First-principles data

Crystal, Space group, Case, Method, Interatomic distance of the most elongated Cu-Al neighbor pair at 28% applied shear strain [Å]
copper dialuminide, "I4/mcm, no. 140", "C16 structure, in shear on (011) along [11-1], other stresses relaxed", DFT-r2SCAN, 3.298